Calculated properties

When CaHgAsCl [R3̄m, rhombohedral] is calculated with HSE06+D3(BJ), the electron effective mass m* is 0.11 m_0.
We ran GGA-PBEsol on SrLa₂SnO₆ [R3̄, rhombohedral] and found that its electron effective mass m* is 0.49 m_0.
We ran AM05 on PbZn₂SeTe₂ [Cm, monoclinic] and found that its electron effective mass m* is 0.52 m_0.
When K2TeO4 [I4/mmm] is calculated with LAK, the electron effective mass m* is 0.58 m_0.